Compound & Space group & System & Theory & E_surf [J m⁻²] \\
\hline
B12H9Mg & P1 & (001) surface plane & r2SCAN & 0.6 \\
CsFeTe2 & I-4m2 & (001) surface plane & r²SCAN+rVV10 & 0.4 \\